According to ωB97X-D3(BJ), the gas-phase conversion of HfF4 to Hf(SiCl3)F3 via silylation by Si2Cl6 with release of SiCl3F has a Hf–F interatomic distance for the bond that reacts in the first reactant of 1.90 Å, a first-reactant Mayer bond order for the Hf–F bond that undergoes reaction of 0.98, a Hirshfeld charge of Hf in the first reactant of 1.07 e, a length of the reacting Si–Si bond in the second reactant of 2.31 Å, a MBO(Si–Si) for the reacting bond in the second reactant of 0.90 and a Si Hirshfeld charge (reaction site, second reactant) of 0.24 e.